DFT results

With GGA-PBEsol, we obtain for a 2D sheet of PbI₂ a mean in-plane stiffness (2D Young's modulus) of 13.66 N/m.

With PET-OMat-S (machine-learned potential), we obtain for a 2D sheet of GeSSe a mean in-plane stiffness (2D Young's modulus) of 56.73 N/m.

Calculations on a 2D sheet of NbSTe with PET-OMat-S (machine-learned potential) yield a mean in-plane stiffness (2D Young's modulus) of 46.74 N/m.

Calculations on a 2D sheet of ZrSSe with GGA-PBE yield a mean in-plane stiffness (2D Young's modulus) of 67.02 N/m.

Calculations on a sheet of MoSSe with DFT-LDA yield a mean in-plane stiffness (2D Young's modulus) of 126.6 N/m.

With GGA-PBEsol, we obtain for a sheet of TiSSe a mean in-plane stiffness (2D Young's modulus) of 75.23 N/m.

With PET-MAD-S 1.6+D3(BJ) (machine-learned potential), we obtain for a 2D sheet of LuInAsCl a mean in-plane stiffness (2D Young's modulus) of 50.30 N/m.

With GGA-PBE, we obtain for a 2D sheet of PtO₂ a mean in-plane stiffness (2D Young's modulus) of 132.3 N/m.

Calculations on a 2D sheet of GaSe with MACE-MPA-0 (machine-learned potential) yield a mean in-plane stiffness (2D Young's modulus) of 63.61 N/m.

Calculations on a 2D sheet of AlBN₂ with PBE+D3 yield a mean in-plane stiffness (2D Young's modulus) of 148.3 N/m.

Calculations on a 2D sheet of BN with WC yield a mean in-plane stiffness (2D Young's modulus) of 274.5 N/m.

Calculations on a 2D sheet of Sb₂S₃ with GGA-PBE yield a mean in-plane stiffness (2D Young's modulus) of 72.08 N/m.

Calculations on a 2D sheet of MoSeTe with SevenNet-l3i5 (machine-learned potential) yield a mean in-plane stiffness (2D Young's modulus) of 57.15 N/m.

With GGA-PBEsol, we obtain for a 2D sheet of PbBr₂ a mean in-plane stiffness (2D Young's modulus) of 14.12 N/m.

Calculations on a 2D sheet of WTe₂ with GGA-PBEsol yield a mean in-plane stiffness (2D Young's modulus) of 95.68 N/m.

With DFT-LDA, we obtain for a sheet of SrSnF2I2 a mean in-plane stiffness (2D Young's modulus) of 53.81 N/m.

With PET-MAD-S 1.6 (machine-learned potential), we obtain for a sheet of Si a mean in-plane stiffness (2D Young's modulus) of 79.94 N/m.

Calculations on a sheet of PbBi2Te4 with PET-OMat-S (machine-learned potential) yield a mean in-plane stiffness (2D Young's modulus) of 54.25 N/m.

Calculations on a 2D sheet of WSSe with GGA-PBE yield a mean in-plane stiffness (2D Young's modulus) of 128.9 N/m.

Calculations on a 2D sheet of InGaSe₂ with DFT-LDA yield a mean in-plane stiffness (2D Young's modulus) of 61.80 N/m.

Calculations on a sheet of ScSnSbTe4 with r²SCAN yield a mean in-plane stiffness (2D Young's modulus) of 79.09 N/m.

With GGA-PBE, we obtain for a sheet of MoS2 a mean in-plane stiffness (2D Young's modulus) of 124.3 N/m.

Calculations on a 2D sheet of NbSSe with PET-OMAD-S (machine-learned potential) yield a mean in-plane stiffness (2D Young's modulus) of 61.80 N/m.

With GGA-PBE, we obtain for a 2D sheet of BiI₃ a mean in-plane stiffness (2D Young's modulus) of 9.17 N/m.